{"compound": "amorphous Ga-Zn oxide (Ga:Zn = 5:1)", "system": "O atom (neighbours Ga at 1.86 Å (which has 4 O), Ga at 1.87 Å (4 O), Zn at 1.97 Å (4 O); 2.23 Å from the defect) at an O vacancy (charge +2; the missing O was bonded to 2 Ga and 1 Zn; nearest metals Ga at 2.0 Å, Zn at 2.4 Å, Ga at 2.9 Å, Ga at 3.0 Å and Ga at 3.1 Å)", "method": "r2SCAN ΔSCF", "remark": "not checked against measurements; a learned potential made the glass; includes a lasting rearrangement of the glass; without the cell's charged background, about 0.2 eV higher per unit of positive charge", "core-level O 1s binding-energy shift (relative to its element's mean in the defect-free film) [eV]": 0.48}
{"compound": "reaction MoCp(CO)2(NO)* → Mo(cyclo[CCHCHCHCH])(CO)2(NO)* + H* on Mo(110) precovered with 4.6 H per nm²", "system": "1.75 nm² surface supercell", "method": "r2SCAN+rVV10//rev-vdW-DF2", "remark": "the same calculation in rev-vdW-DF2 missed its lab check on clean surfaces' barriers; the barrier may be too high, as the path starts above the reactants' lowest state", "activation barrier from the adsorbed reactant [eV]": 1.59, "energy of the transition state relative to the gas-phase reactant [eV]": -5.15, "energy of the transition state less that on the clean surface, both relative to the gas [eV]": -0.44}
{"compound": "CH3C + O → CH2C + OH reaction with all species adsorbed on Pt(111)", "method": "rev-vdW-DF2", "C-H distance in the transition state (breaking bond) [Å]": 1.51, "H-O distance in the transition state (forming bond) [Å]": 1.17, "magnitude of the transition state's imaginary frequency (rigid slab) [cm-1]": 1261, "net Bader charge on the adsorbate in the transition state [e]": -0.64, "zero-point correction to the forward barrier [eV]": -0.17}
{"compound": "amorphous SiO2 with 4.1 OH per nm²", "system": "etch step (*O)2Si(OH)2 + H2O(g) → (*O)Si(OH)3 + *OH (H2O breaking the Si-O back bond; once the site has reacted with 1 H2O), at the Si that starts bonded to O at 1.62, O at 1.63, O at 1.63 and O at 1.64 Å, whose 1.63 Å bond breaks, 1.45 nm² cell", "method": "HSE06-D3(BJ)//r2SCAN+rVV10 with a ωB97M-V cluster correction", "remark": "r2SCAN+rVV10 missed its lab check on barriers; a higher saddle may lie on the way; one patch of a glass that a learned potential made; one site of one small amorphous model; the surface is metastable, as it has a lower form", "activation barrier (from the adsorbed state) [eV]": 1.84, "transition-state energy (relative to the separated reactants) [eV]": 1.12, "reverse barrier [eV]": 1.53}